Calculated properties

At the MACE-MPA-0 (machine-learned potential) level, Ag2Mg (space group Cmcm) shows a cell volume per atom of 18.4 Å^3/atom.
According to LAK, AgGaMnNi (space group P4mm) has a DOS within ~0.2 eV of EF of 0.512 states/eV per atom, a ⟨vF⟩ of 4.442 10⁵ m/s, a DOS spin polarization near EF of -31.33 % and a maximum local spin moment of 3.849 μB.
At the HSE06@PBE level, high-temperature clinoenstatite (MgSiO3) (space group C2/c) (on the lattice of MgGeO3) shows a calculated direct gap Eg,dir of 5.874 eV. Experimentally, unstrained MgSiO3 (enstatite, Pbca) has a band gap of 8.8 eV (300 K, normal-incidence specular reflectance).
According to GFN1-xTB (tight binding), Si7C4Ge3 (space group Imm2) (+3% biaxial strain in the (001) plane, other dimensions held) has a DOS within ~0.4 eV of EF of 0.099 states/eV per atom.